First-principles data

cubic ordered Ga0.25Al0.75N (space group P-43m), O dopant on a N site, 1 in every 16 substituted
functional: DFT (PBEsol)
energy of substitution: -0.59 eV

rhombohedral Mg4InSb (space group R-3m), Ga dopant on a Sb site, 1 in every 4 substituted
functional: PET-OMat-S (machine-learned potential)
energy of substitution: 0.44 eV